- SiO2 on Si0.75Ge0.25(001) strained to Si, Si atom (bonded to 3 Si at 2.35 to 2.43 Å; 2.0 Å from the defect's centre; 6.6 Å into the Si0.75Ge0.25 from the interface) at a Ge vacancy (charge -1; spin moment 1 μB; 7.7 Å into the Si0.75Ge0.25 from the interface) in a stack: PBEsol ΔSCF on HSE06 geometries (remark: atoms' shifts narrowly missed their lab check; one small model of the interface; the alloy is an ordered stand-in; the mean of any spin-split line; the frozen core made Si's shifts 12% too large in test molecules) Si 2p binding energy shift referenced to the average in the interior of defect-free Si0.75Ge0.25 -0.56 eV
- monoclinic-phase (001) HfO2 on top of a-SiO2, Si atom (bonded to 3 O at 1.60 to 1.66 Å and 1 Si at 2.38 Å; 1.4 Å from the defect's centre; 1.4 Å into the amorphous SiO2 from the interface) at an O vacancy (charge 0; 1.9 Å into the amorphous SiO2 from the interface) in a stack: PBEsol ΔSCF on HSE06 geometries (remark: atoms' shifts narrowly missed their lab check; one small model of the interface; the frozen core made Si's shifts 12% too large in test molecules) Si 2p chemical shift from the average binding energy in the bulk-like region of the amorphous SiO2 in the absence of the defect -1.04 eV, initial-state part of ΔE_B(Si 2p) w.r.t. the mean E_B of interior sites in amorphous SiO2 with the defect absent -0.28 eV, final-state shift ΔE_FS(Si 2p) vs. the mean line inside a-SiO2 without the defect -0.76 eV
- SiO2/4H-SiC(11-20), Si atom (bonded to 2 O at 1.62 Å and 2 C at 1.78 to 1.91 Å; 2.6 Å from the defect's centre; 0.2 Å into the amorphous SiO2 from the interface) at Si on C's site (charge 0; 2.0 Å into the 4H-SiC from the interface) in a stack: HSE06 ΔSCF (remark: atoms' shifts narrowly missed their lab check; one small model of the interface; the frozen core made Si's shifts 12% too large in test molecules; includes this model's interface dipole) E_B(Si 2p) − ⟨E_B⟩(Si 2p inside defect-free 4H-SiC) 0.72 eV
- SiO2 on diamond(111), Si atom (bonded to 4 O at 1.60 to 1.63 Å; 4.6 Å into the amorphous SiO2 from the interface) in a stack: r2SCAN ΔSCF on HSE06 geometries (remark: atoms' shifts narrowly missed their lab check; one small model of the interface; the frozen core made Si's shifts 12% too large in test molecules) core-level shift (CLS) of Si 2p from its mean binding energy at interior sites of the amorphous SiO2 0.15 eV